Computed values

[DFT (r2SCAN)] O5 Ti1 W1(100) (Pmn21), film thickness 9.5 Å: CBM depth below vacuum = 5.34 eV